{"compound": "Zr3Ta4C7", "space_group": "P1, No. 1", "system": "v(Ta)⁰ defect (site 3 of 4), 42-atom cell, μi = μi(pure element)", "method": "LDA", "remark": "doubtful: it includes the strain energy of another functional's geometry", "formation energy [eV]": 6.4}
{"compound": "In4GaAl2As7", "space_group": "R3m, No. 160", "system": "Ga(In)⁰ defect (site 4 of 4), 42-atom cell, μi = μi(pure element)", "method": "HSE06", "remark": "doubtful: it includes the strain energy of another functional's geometry", "formation energy [eV]": -0.3}
{"compound": "Ba6RhSb2", "space_group": "P31m", "system": "neutral N interstitial, 27-atom cell, from the pure elements", "method": "vdW-DF-C09", "remark": "doubtful: it includes the strain energy of another functional's geometry", "formation energy [eV]": -2.1}
{"compound": "BaNi2SnSb", "space_group": "P4/nmm, No. 129", "system": "v(Sb)⁰ defect, 30-atom cell, μi = μi(pure element)", "method": "PET-MAD-S 1.6 (machine-learned potential)", "formation energy [eV]": 2.3}
{"compound": "YRu2Zn2C", "space_group": "P4/mmm, No. 123", "system": "H(i)⁰ defect, 24-atom cell, μi = μi(pure element)", "method": "HSE06", "remark": "doubtful: it includes the strain energy of another functional's geometry", "formation energy [eV]": 0.0}
{"compound": "Ta2NbWSi8", "space_group": "P2/m, No. 10", "system": "Nb(Ta)⁰ defect (site 1 of 2), 24-atom cell, μi = μi(pure element)", "method": "rMS-RPBEl", "remark": "doubtful: it includes the strain energy of another functional's geometry", "formation energy [eV]": -0.2}
{"compound": "Pd2AgZn", "space_group": "P4/mmm", "system": "neutral Ag-on-Pd antisite, 32-atom cell, from the pure elements", "method": "MS-B86bl", "remark": "doubtful: it includes the strain energy of another functional's geometry", "formation energy [eV]": 0.5}
{"compound": "RbTlS5", "space_group": "Cm", "system": "neutral S vacancy (site 1 of 3), 28-atom cell, from the pure elements", "method": "PBEsol", "formation energy [eV]": 0.3}